Relaxed structures from a DFT study of HNMe2 adsorbed on bare diamond(100), with symmetric dimers (2×1)

They can include metastable forms and reference structures, such as a clean host or a free molecule. Learned potentials proposed many of the starting structures, and made any amorphous part.

A slab (C130H23N), relaxed in r2SCAN+rVV10 with the first 64 atoms held:
154
Lattice="10.0616 0 0 0 10.0616 0 0 0 28" pbc="T T F"
H 0.001 0.067 5
H 2.516 0.067 5
H 5.032 0.066 5
H 7.547 0.067 5
H 0.001 2.549 5.038
H 2.516 2.549 5.038
H 5.032 2.549 5.038
H 7.547 2.549 5.038
H 0 5.096 5.001
H 2.516 5.096 5.001
H 5.031 5.096 5.001
H 7.546 5.096 5.001
H 0 7.579 5.038
H 2.516 7.579 5.038
H 5.031 7.579 5.038
H 7.546 7.579 5.038
C 0.001 0.481 6.013
C 2.516 0.481 6.013
C 5.032 0.481 6.013
C 7.547 0.481 6.013
C 0.001 2.103 6.038
C 2.516 2.103 6.038
C 5.032 2.103 6.038
C 7.547 2.103 6.038
C 0.001 5.511 6.014
C 2.516 5.511 6.014
C 5.031 5.511 6.014
C 7.547 5.511 6.014
C 0 7.133 6.038
C 2.516 7.133 6.038
C 5.031 7.133 6.038
C 7.547 7.133 6.038
C 1.258 0.115 6.818
C 3.774 0.115 6.818
C 6.289 0.115 6.818
C 8.805 0.115 6.818
C 1.258 5.146 6.818
C 3.774 5.146 6.818
C 6.289 5.146 6.818
C 8.804 5.146 6.818
C 1.258 2.451 6.853
C 3.774 2.451 6.853
C 6.289 2.451 6.853
C 8.805 2.451 6.853
C 1.258 7.481 6.852
C 3.774 7.481 6.853
C 6.289 7.481 6.853
C 8.804 7.481 6.853
C 1.258 3.819 7.641
C 3.774 3.819 7.641
C 6.289 3.819 7.641
C 8.804 3.819 7.641
C 1.258 8.85 7.641
C 3.774 8.85 7.641
C 6.289 8.85 7.641
C 8.804 8.85 7.641
C 1.258 1.255 7.83
C 3.774 1.255 7.829
C 6.289 1.255 7.83
C 8.805 1.255 7.829
C 1.258 6.286 7.829
C 3.774 6.286 7.83
C 6.289 6.286 7.83
C 8.804 6.286 7.83
C 0 3.822 8.564
C 2.516 3.821 8.563
C 5.032 3.822 8.565
C 7.546 3.821 8.564
C 7.546 8.848 8.567
C 2.516 8.852 8.561
C 5.034 8.85 8.568
C 10.059 8.85 8.568
C 0 1.257 8.681
C 2.516 1.257 8.68
C 5.032 1.257 8.68
C 7.547 1.256 8.68
C 2.516 6.288 8.678
C 5.034 6.291 8.686
C 7.546 6.288 8.683
C 10.059 6.291 8.685
C -0.001 2.565 9.437
C 2.516 2.565 9.437
C 5.032 2.565 9.437
C 7.547 2.564 9.436
C 2.516 7.595 9.431
C 7.546 7.59 9.445
C 10.052 7.598 9.45
C 5.041 7.596 9.45
C -0.001 0.013 9.599
C 2.516 0.014 9.597
C 5.032 0.013 9.598
C 7.547 0.012 9.597
C 2.516 5.043 9.596
C 5.035 5.045 9.601
C 7.546 5.042 9.598
C 10.059 5.045 9.6
C 1.258 2.566 10.272
C 3.774 2.565 10.273
C 6.291 2.561 10.273
C 8.802 2.562 10.273
C 1.26 7.598 10.267
C 3.773 7.602 10.267
C 6.311 7.592 10.302
C 8.78 7.591 10.302
C 1.258 0.012 10.539
C 3.773 0.012 10.538
C 6.291 0.009 10.537
C 8.803 0.01 10.54
C 1.259 5.044 10.537
C 3.774 5.044 10.537
C 6.292 5.046 10.543
C 8.801 5.047 10.54
C 1.259 1.375 11.324
C 3.773 1.374 11.325
C 6.29 1.376 11.322
C 8.802 1.378 11.322
C 1.262 6.406 11.315
C 3.774 6.407 11.315
C 6.321 6.4 11.349
C 8.775 6.404 11.337
C 1.257 8.736 11.343
C 3.776 8.738 11.341
C 6.299 8.726 11.346
C 1.258 3.71 11.351
C 3.775 3.709 11.352
C 6.292 3.711 11.353
C 8.801 3.712 11.351
C 8.792 8.73 11.356
C 0.001 1.845 12.009
C 2.516 1.846 12.007
C 5.031 1.841 12.012
C 7.546 1.831 12.037
C 2.516 3.223 12.024
C 5.034 3.219 12.018
C 7.546 3.219 12.01
C 10.06 3.222 12.016
C 2.517 6.88 12.003
C 5.035 6.879 11.968
C 10.059 6.869 11.977
C 0.001 8.245 12.015
C 2.516 8.258 12.019
C 5.029 8.265 12.03
C 7.554 6.74 12.174
C 7.547 8.308 12.163
H 6.887 9.844 13.422
H 9.26 0.063 13.52
N 7.449 9.002 13.585
C 8.721 9.476 14.203
H 5.682 8.1 14.33
H 7.17 7.151 14.503
H 9.326 8.614 14.464
C 6.734 8.147 14.589
H 8.45 10.044 15.092
H 6.877 8.595 15.57

A slab (C130H23N), relaxed in r2SCAN+rVV10 with the first 64 atoms held:
154
Lattice="10.0616 0 0 0 10.0616 0 0 0 28" pbc="T T F"
H 0.001 0.067 5
H 2.516 0.067 5
H 5.032 0.066 5
H 7.547 0.067 5
H 0.001 2.549 5.038
H 2.516 2.549 5.038
H 5.032 2.549 5.038
H 7.547 2.549 5.038
H 0 5.096 5.001
H 2.516 5.096 5.001
H 5.031 5.096 5.001
H 7.546 5.096 5.001
H 0 7.579 5.038
H 2.516 7.579 5.038
H 5.031 7.579 5.038
H 7.546 7.579 5.038
C 0.001 0.481 6.013
C 2.516 0.481 6.013
C 5.032 0.481 6.013
C 7.547 0.481 6.013
C 0.001 2.103 6.038
C 2.516 2.103 6.038
C 5.032 2.103 6.038
C 7.547 2.103 6.038
C 0.001 5.511 6.014
C 2.516 5.511 6.014
C 5.031 5.511 6.014
C 7.547 5.511 6.014
C 0 7.133 6.038
C 2.516 7.133 6.038
C 5.031 7.133 6.038
C 7.547 7.133 6.038
C 1.258 0.115 6.818
C 3.774 0.115 6.818
C 6.289 0.115 6.818
C 8.805 0.115 6.818
C 1.258 5.146 6.818
C 3.774 5.146 6.818
C 6.289 5.146 6.818
C 8.804 5.146 6.818
C 1.258 2.451 6.853
C 3.774 2.451 6.853
C 6.289 2.451 6.853
C 8.805 2.451 6.853
C 1.258 7.481 6.852
C 3.774 7.481 6.853
C 6.289 7.481 6.853
C 8.804 7.481 6.853
C 1.258 3.819 7.641
C 3.774 3.819 7.641
C 6.289 3.819 7.641
C 8.804 3.819 7.641
C 1.258 8.85 7.641
C 3.774 8.85 7.641
C 6.289 8.85 7.641
C 8.804 8.85 7.641
C 1.258 1.255 7.83
C 3.774 1.255 7.829
C 6.289 1.255 7.83
C 8.805 1.255 7.829
C 1.258 6.286 7.829
C 3.774 6.286 7.83
C 6.289 6.286 7.83
C 8.804 6.286 7.83
C -0.001 3.821 8.565
C 2.516 3.821 8.564
C 5.032 3.821 8.564
C 7.547 3.822 8.564
C 5.035 8.849 8.57
C 10.058 8.848 8.57
C 2.516 8.852 8.562
C 7.546 8.851 8.567
C 0 1.256 8.681
C 2.516 1.258 8.679
C 5.032 1.256 8.681
C 7.547 1.257 8.68
C 2.516 6.288 8.677
C 5.034 6.29 8.683
C 7.546 6.292 8.683
C 10.06 6.29 8.683
C -0.001 2.564 9.438
C 2.516 2.564 9.437
C 5.032 2.564 9.438
C 7.547 2.565 9.436
C 2.516 7.596 9.431
C 7.546 7.598 9.445
C 10.052 7.59 9.45
C 5.041 7.592 9.45
C 2.516 0.016 9.596
C 5.035 0.013 9.601
C 7.547 0.016 9.599
C 10.059 0.013 9.6
C -0.001 5.046 9.599
C 2.516 5.045 9.597
C 5.032 5.045 9.598
C 7.547 5.046 9.598
C 1.258 2.567 10.272
C 3.774 2.568 10.273
C 6.291 2.572 10.273
C 8.802 2.571 10.273
C 1.26 7.596 10.267
C 3.772 7.592 10.267
C 6.312 7.599 10.304
C 8.78 7.601 10.303
C 1.259 0.014 10.537
C 3.774 0.014 10.537
C 6.292 0.011 10.544
C 8.801 0.01 10.541
C 1.258 5.046 10.539
C 3.773 5.046 10.538
C 6.292 5.049 10.538
C 8.803 5.048 10.54
C 1.258 1.376 11.326
C 3.775 1.376 11.327
C 6.292 1.374 11.329
C 8.801 1.373 11.327
C 1.259 3.71 11.349
C 3.773 3.711 11.349
C 6.29 3.709 11.347
C 8.802 3.707 11.347
C 1.257 6.412 11.318
C 3.775 6.41 11.316
C 6.299 6.422 11.323
C 8.791 6.418 11.332
C 1.262 8.741 11.339
C 3.774 8.74 11.34
C 6.32 8.747 11.374
C 8.775 8.743 11.361
C 2.516 1.851 12.008
C 5.034 1.854 12.003
C 7.546 1.856 11.994
C 10.06 1.852 12.001
C 0.001 3.229 12.025
C 2.516 3.227 12.023
C 5.031 3.232 12.027
C 0.002 6.892 11.997
C 2.516 6.877 12.004
C 5.029 6.871 12.012
C 2.517 8.255 12.017
C 5.035 8.258 11.985
C 10.059 8.268 11.993
C 7.547 3.243 12.055
C 7.547 6.826 12.149
C 7.554 8.393 12.194
H 6.954 5.226 13.372
H 9.328 5.082 13.526
N 7.455 6.102 13.558
C 8.739 5.697 14.2
H 5.617 6.847 14.307
H 9.289 6.591 14.475
H 7.02 7.927 14.461
C 6.669 6.897 14.559
H 8.481 5.111 15.081
H 6.857 6.474 15.543
